the reaction TiCl4* → TiCl3* + Cl* on Si-terminated C54-TiSi2(111) precovered with 5.9 Cl per nm², 1.36 nm² cell by harmonic transition-state theory on RPBE//rev-vdW-DF2 (remark: the surface itself rearranges; may be too fast, as any rise to the separated fragments isn't counted) -> base-10 logarithm of the reaction probability per incident gas molecule at 300 °C, if not blocked by the layer -21.8